Simulation summary

At the HSE06 level, a neutral yttrium-on-magnesium antisite in Mg3Y (Pm-3m) (32-atom simulation cell, Y-rich chemical potentials) (remark: doubtful: it includes the strain energy of another functional's geometry) shows an E_f of 0.14 eV.
At the PBEsol level, a neutral oxygen vacancy (6-fold site) in Na2NiO2 (Cmc21) (30-atom supercell, referenced to the pure elements) shows an E_f of 3.79 eV.